CuNi3As8O16 in C222
functional: DFT (r2SCAN)
mass per unit volume: 4.69 g cm⁻³
E_compound − E_competing phases: 6 meV/atom
cohesive energy per atom: 4.31 eV atom⁻¹

CuScTi2N4 in #164
functional: DFT (r2SCAN)
volume per atom: 11 Å3/atom